Computed values

InGaSeTe (R3m) was studied in SCAN, where its computed band gap equals 0.65 eV.
Within PW91, the (10-10) surface of NaSrAs (P-62m) (6.7 Å film) is found to have a valence band maximum below the vacuum level of 2.95 eV.
Within DFT-LDA, Ag3Li2Cd (P-3m1) is found to have a near-Fermi-level density of states (DOS, window half-width ≈ 0.4 eV) of 0.278 states/eV per atom.
the VF₂ (001) surface (P4₂/mnm, no. 136) (film thickness 8.2 Å) was studied in CHGNet 0.3.0 (machine-learned potential), where its specific surface energy equals 0.79 J m-2.
The (110) surface of zinc-blende AlP (F-43m) (7.7 Å film) was studied in HSE, where its computed band gap equals 2.14 eV. As measured, bulk AlP (F-43m) has a band gap of 2.45 eV (300 K).
ordered Sc₀.₅In₀.₅N (P4/mmm, no. 123) was studied in GGA-PBE, where its lattice parameter along the a axis equals 3.249 angstrom, its lattice parameter c equals 4.653 angstrom, its crystal density equals 6.349 g/cc, its average distance from each atom to its closest neighbor equals 2.297 angstrom and its minimum interatomic distance equals 2.297 angstrom.
the CoNiGeSi (010) surface (Pmc2₁, no. 26) (film thickness 11.6 Å) was studied in DFT-LDA (remark: doubtful: it includes the strain energy of another functional's geometry), where its specific surface energy equals 2.38 J m-2.
Ta₂VNbO₁₀ (Amm2, no. 38) was studied in SCAN (remark: doubtful: it includes the strain energy of another functional's geometry), where its formation energy referenced to the Amm2 phases of Ta₃NbO₁₀ and V₃NbO₁₀ equals 15.80 meV atom⁻¹.
Mg₂LaTaO₆ (R3̄, no. 148) was studied in GGA-PBEsol, where its static k value equals 36.8.
Within GGA-PBE, the CeRuPO (100) surface (P4/nmm, no. 129) (film thickness 4.0 Å) (remark: doubtful) is found to have a near-Fermi-level density of states (DOS, window half-width ≈ 0.2 eV) of 1.325 states/eV per atom.
The (101) surface of Zr2Ir (I4/mcm) (4.3 Å film) was studied in GGA-PBEsol, where its specific surface energy equals 1.91 J m-2.
Within PBE+D4, GaB2As3 (Cmc21) is found to have a computed band gap of 0.93 eV.
The (001) surface of Co4Cu (Immm) (6.1 Å film) was studied in GGA-PBE, where its near-Fermi-level density of states (DOS, window half-width ≈ 0.2 eV) equals 0.943 states/eV per atom, its spin polarization near the Fermi level equals -67.97 % and its maximum site-projected spin moment equals 1.816 Bohr magnetons.
the wurtzite ZnSe (112̄0) surface (P6₃mc, no. 186) (film thickness 8.1 Å) was studied in DFT-LDA, where its computed band gap equals 2.19 eV. When bulk ZnSe (wurtzite, P63mc) is measured, the band gap is 2.8 eV (300 K, direct).
BaSrH3NO6 (P-6) was studied in MACE-MPA-0 (machine-learned potential) (remark: doubtful: the cell is unstable against strain in DFT), where its incompressibility equals 48 GPa.
the B2 FeRh (110) surface (film thickness 6.3 Å) was studied in GGA-PBEsol, where its specific surface energy equals 2.26 J m-2.
Within DFT-LDA, half-Heusler NiMnSb is found to have a near-Fermi-level density of states (DOS, window half-width ≈ 0.2 eV) of 0.242 states/eV per atom, a Fermi velocity averaged over the Fermi surface of 8.126 10⁵ m/s, a spin polarization near the Fermi level of 96.74 % and a maximum site-projected spin moment of 3.898 Bohr magnetons. As measured, it has an ordered moment of 3.85 μB (half-Heusler, for Mn, spin moment only, XMCD sum rules).
Within GGA-PBEsol, the ordered Hg₀.₅Zn₀.₅Te (112̄0) surface (P3m1, no. 156) (film thickness 6.8 Å) (remark: doubtful: it includes the strain energy of another functional's geometry) is found to have a specific surface energy of 0.20 J m-2.
the TiVSi₄ (001) surface (P2/c, no. 13) (film thickness 4.1 Å) was studied in r2SCAN+rVV10 (remark: doubtful: it includes the strain energy of another functional's geometry), where its specific surface energy equals 2.40 J m-2.
Within GGA-PBE, the (001) surface of pyrite-type PtSb2 (Pa-3) (6.5 Å film) is found to have a specific surface energy of 0.67 J m-2.
Within PET-OMat-S+D3(BJ) (machine-learned potential), a sheet of α-PtO2 (P-3m1) (4 layers) is found to have a cleaving energy of 0.48 J m-2.
Within DFT-LDA, a two-dimensional structure of SnCuO₂ (P4mm, no. 99) (1-layer slab) (remark: doubtful) is found to have a work function Φ of 5.50 eV.
the ordered NiGe₀.₅Si₀.₅ (010) surface (Pmc2₁, no. 26) (film thickness 5.6 Å) was studied in r²SCAN, where its work function Φ equals 4.40 eV.
the TiO₂ (001) surface (Pnma, no. 62) (film thickness 13.5 Å) was studied in PET-MAD-S 1.6 (machine-learned potential), where its specific surface energy equals 0.84 J m-2. Measurements on TiO2 (rutile, P42/mnm) find a mean surface energy of 2.2 J/m² (calorimetry).